GFN1-xTB (tight binding) run on monoclinic Ti7PtC5 (Cm), dopants on nearby sites (remark: doubtful: it includes the strain energy of another functional's geometry) finished: E_int of the pair (< 0 for attraction) = 1.653 eV